Computed values

With PBE0-D3(BJ) on r²SCAN+rVV10 geometries, we obtain for the reaction Al-O + NH3 → Al-NH2 + H-O of one molecule with one Al-O bond in vitreous Al$_3$O$_3$N (minimum from a search over such bonds) (remark: the same calculation in r2SCAN+rVV10 missed its lab check on reaction energies; a learned potential made the glass; the search is unsure in glasses with a metal; the attacked bond doesn't fully break) a ΔE$_r$ with respect to the isolated gas molecule and the empty glass host (exothermic if < 0) of -0.13 eV.
Calculations on an ordered monolayer of the alcohol C10H5F17O (R-OH → RO* + ½ H2, R = 1H,1H,2H,2H-perfluorodecyl) on pristine Mo(110) (grafting density 3.58 molecules/nm², 1 per simulation cell) with r²SCAN+rVV10 on rev-vdW-DF2 geometries (remark: not checked against measurements) yield a monolayer formation energy per molecule from the uncoated substrate and the vapor (negative values favorable) of -2.68 eV and a work function of the unfunctionalized surface of 4.76 eV.